First-principles data

compound  symmetry  case  method  result
rhombohedral In2CTe  R3m  +1.5% biaxial strain in the (0001) plane  PW91  DOS near E_F (about ±0.2 eV) 0.016 states/eV per atom
GeSi3O8  P2/m  -  DFT (PBEsol)  electron band mass 0.46 m_0
trigonal Ag3FBr2  P-3m1  -  DFT (PBE)  c44 10.30 GPa
trigonal ordered Hg0.625Zn0.375S0.875Se0.125  P3m1  -  PET-MAD-S 1.6 (machine-learned potential)  mean atomic volume 23.9 Å^3/atom